Within DFT-r2SCAN, rhombohedral InGaZnO4 (R3m) with Y substituting for 25% of the Ga (3.1×10²¹ dopants per cm³) (charge-neutral periodic doped supercell, Ga and Zn in different crystal layers, at the pristine r2SCAN lattice parameters) (remark: not checked against measurements) is found to have a mean normal strain (εxx + εyy + εzz)/3 on freeing the cell of 1.413 %, a relative change in lattice parameter c on relaxing the cell of 1.091 %, an eigenstrain perpendicular to the c axis of 1.574 %, a linear lattice strain per unit dopant concentration of 4.61 Å³ and a theoretical ΔEg from dopant-induced strain only of -0.155 eV.
Within ωB97X-D3(BJ), the oxidative addition RhCl(PF3)(g) + NH3(g) → RhH(NH2)Cl(PF3)(g) (remark: a species has a lower, rearranged form) is found to have a N···H separation in the product after cleavage of this bond of 2.32 Å, a Mayer bond order of the broken N-H bond in the product of 0.03, an interatomic distance R(Rh-N) of the newly created bond in the product of 1.92 Å, a Rh–N Mayer bond order in the product (new bond) of 1.09, an interatomic distance R(Rh-H) of the newly created bond in the product of 1.50 Å and a Rh–H Mayer bond order in the product (new bond) of 0.90.
Within RPBE//rev-vdW-DF2, CO2* decomposition into CO* and O* on rhodium (111) precovered with 9.9 CO nm⁻² (A = 1.01 nm²) (remark: the barrier may be too high, as the path starts above the reactants' lowest state) is found to have a reverse barrier height, Eb,rev, from products at infinite separation on the surface of 1.09 eV, a TS energy vs. gas-phase reactant of 2.38 eV and a coverage-induced shift of the transition-state energy from its clean-surface value, both relative to the gas phase of 1.30 eV.
Within HSE06 on r2SCAN geometries, an In atom (with a share of the trapped electrons; neighbours O at 2.13, 2.17 and 2.25 Å; nearest metal In at 2.95 Å; 1.88 Å from the defect) at an O vacancy holding one H (charge -1; as H on metal; the missing O was bonded to 3 In and 1 Zn; nearest metals In at 1.9 Å, In at 2.2 Å, In at 2.2 Å, In at 2.4 Å and Zn at 2.9 Å) in amorphous indium gallium zinc oxide with an atomic ratio of In:Ga:Zn = 4:2:3 (remark: such values missed their lab check, which had only other elements; a learned potential made the glass; it may ionize in a larger cell; metals trap two of the electrons, and in HSE06 such forms are almost never as stable as charge +1) is found to have a nuclear quadrupole interaction constant C_Q(¹¹⁵In) of -237 MHz and an electric-field-gradient (EFG) asymmetry η of 0.62.
Within PBEsol on r2SCAN+rVV10 geometries, co-substituted B_Al–O_N pair at the 180° (10-10) DW in wurtzite-phase AlN (zigzag inversion domain boundary (IDB*), charge state q = +1, defect at fractional coordinates (0.333, 0.667, 0) and (-0.333, 0.333, 0) of the non-polar parent cell, one defect per 93 Å² of wall, planar wall motion) (remark: not checked against measurements) is found to have an Eb of the pristine domain wall (same wall area) of 2.868 eV.
Within rev-vdW-DF2//r2SCAN+rVV10, the reaction SiCl2(g) → SiCl2* (addition to dangling bonds; the Si atom bridges the two sites) at an atom of a step's edge and the lower terrace's nearest (bare Si and bare C) on otherwise H-covered 4H-SiC(000-1) with bilayer steps (2.62 nm² cell) (remark: not checked against measurements) is found to have a reaction energy from separated reactants to product of -3.87 eV.
Within DFT-r2SCAN, Be hopping between interstitial positions in α-quartz silica (path: the lowest for long-range travel along one line, charge +2) (remark: not checked against measurements) is found to have a lowest eigenvalue of the saddle-point elastic dipole tensor relative to the orientation-averaged ground state (positive for lattice expansion) of -2.3 eV, an intermediate principal component of the activation elastic dipole, saddle point minus orientation-averaged ground state (positive if it expands the crystal) of 0.3 eV and a largest principal value of the saddle-point elastic dipole tensor relative to the orientationally averaged ground-state dipole tensor (positive for lattice expansion) of 0.4 eV.
Within PBEsol on rescaled r2SCAN geometries, P in an interstitial position (P_i) in ruthenium aluminide (Pm-3m, no. 221) (most favorable position, P surrounded by 2 Al and 4 Ru atoms, with respect to P in gaseous P2) (remark: not checked against measurements) is found to have an energy of solution ΔE_sol (ZPE not included) of 1.62 eV and a ZPE-corrected solution energy (ZPE from r2SCAN) of 1.69 eV.
Ni at the Cu/TiN coincidence phase boundary with (111) planes facing each other and N-terminated TiN (interfacial solute density of one atom per 0.66 nm², 4:3 surface cells in coincidence at 30°, TiN side strained by -2.4% and -2.4%) was studied in DFT-PBEsol (remark: the same calculation in r2SCAN missed its lab check; an idealized interface, with no sites tried inside the TiN), where its Rice-Wang change in work of separation per solute atom, solute on the Cu fracture surface (negative if embrittling) equals 0.15 eV.
MoCl5 adsorbed on amorphous Al2O3 with 7.2 OH per nm² (1.11 nm² cell) was studied in transition-state theory on optB88-vdW//r2SCAN+rVV10 (remark: not checked against measurements; includes a rearrangement of the surface; one patch of a glass that a learned potential made; the reference surface relaxed to a lower form; the slab has a lower form), where its Arrhenius parameter Ea of molecular desorption at 250 °C equals 1.81 eV, its log10 of the first-order rate constant for molecular desorption in s⁻¹ at 150 °C equals -3.9, its log10 of the first-order rate constant for molecular desorption in s⁻¹ at 250 °C equals 0.3, its log10 of the first-order rate constant for molecular desorption in s⁻¹ at 350 °C equals 3.1 and its log10 of the first-order rate constant for molecular desorption in s⁻¹ at 450 °C equals 5.1.
Within r2SCAN+rVV10, an O atom (in ClMoO2; bonded to Mo, and to Y of the surface; one of 2 alike) of the adsorbed product of the step O-H* + MoO2Cl2 → O-MoO2Cl* + HCl on OH-terminated bixbyite Y2O3(111) with a bridging OH density of 3.1 nm⁻² (adsorption density 0.52 nm⁻²) (remark: the product may have lower forms) is found to have an oxygen–molybdenum bond length of 1.73 Å, an adsorbate–substrate bond distance d(O–Y) of 2.43 Å and a height h above the top non-H atom of the adsorbate-free slab of 0.8 Å.
The reaction C3H7O* → C3H6 + O* + H* at a full inhibitor layer of isopropanol (bound by iPrOH + OH* → C3H7O* + H2O; 5.0 per nm²) on amorphous HfO2 with 6.7 OH per nm² (1.19 nm² cell) was studied in transition-state theory on r2SCAN+rVV10 (remark: this method missed its lab check on layers' densities and losses; a lower path may exist; one patch of a glass that a learned potential made; with estimated vibrations), where its forward log10 A (A in s⁻¹, 250 °C) equals 13.2 and its log10 of the first-order rate constant of the forward reaction in s⁻¹ at 250 °C equals -4.5.